compound; case; functional; remark; result
Si3N4 (amorphous, surface NH2: 4.3 nm⁻², surface NH: 4.3 nm⁻²); "etch step (*N)2SiF2 + HF(g) + HF(g) → (*N)SiF3 + *NH + HF(g) (HF breaking the Si-N back bond, with a second HF as the proton's relay; once the site has reacted with 1 HF), Si site with initial bond lengths Si-F 1.59, 1.60 Å and Si-N 1.71, 1.73 Å, breaking the 1.71 Å bond, 1.16 nm² cell"; HSE06-D3(BJ)//r²SCAN+rVV10; "not checked against measurements; a proton is already shared or passed in the adsorbed state; one patch of a glass that a learned potential made; one site of one small amorphous model; the surface is metastable, as it has a lower form"; simultaneous adsorption energy of both reactant molecules (below zero when bound) -1.47 eV
SiO2(101) surface in the α-cristobalite phase with a silanol number of 4.9 OH/nm² (single silanols); etch step (*O)SiF3 + HF(g) + NH3(g) → *OH + NH3(g) + SiF4(g) (HF breaking the last Si-O back bond, with NH3 as the proton's relay), simulation box with 1.63 nm² in-plane area; HSE06-D3(BJ)//r²SCAN+rVV10 with a ωB97M-V cluster correction; "not checked against measurements; a proton is already shared or passed in the adsorbed state"; simultaneous adsorption energy of both reactant molecules (below zero when bound) -1.74 eV
F-Ge(100) surface (2×1, 1 F on each dimer atom); etch step (*Ge)2(*GeF)GeF + H2O(g) + H2O(g) → (*Ge)2(*GeF)Ge(OH) + HF(g) + H2O(g) (H2O replacing F, with a second H2O as the proton's relay), simulation box with 1.28 nm² in-plane area; HSE06-D3(BJ)//r²SCAN+rVV10 with a ωB97M-V cluster correction; not checked against measurements; "simultaneous adsorption energy of both reactant molecules (below zero when bound) -1.36 eV; energy of reaction for infinitely separated reactants and products 0.16 eV; reaction energy ΔEr (free reactants to adsorbed products, desorption excluded) -1.12 eV; energy cost of releasing both volatile products from the surface into the gas phase 1.28 eV"
hydrogen-terminated silicon (110) with one Si-H bond per top-layer atom; etch step (*Si)(*SiH)2SiF + HF(g) + NH3(g) → (*SiH)2SiF2 + *SiH + NH3(g) (HF breaking the Si-Si back bond, with NH3 as the proton's relay), simulation box with 1.25 nm² in-plane area; HSE06-D3(BJ)//r²SCAN+rVV10 with a CCSD(T) cluster correction; not checked against measurements; "simultaneous adsorption energy of both reactant molecules (below zero when bound) -0.81 eV; energy of reaction for infinitely separated reactants and products -0.94 eV; reaction energy ΔEr (free reactants to adsorbed products, desorption excluded) -1.13 eV; energy required to desorb the volatile reaction product 0.18 eV"